Computed values

We ran DFT-r2SCAN on an O atom (neighbours Ga at 1.82 Å (which has 4 O), In at 2.19 Å (5 O), In at 2.22 Å (5 O)) in amorphous InGaZnO4 of low density (4.75 g/cm³) (defect-free, quenched sample 4) (remark: not checked against measurements; a learned potential made the glass) and found that its initial-state O 1s binding-energy shift (relative to its element's mean in the defect-free film) is -0.42 eV.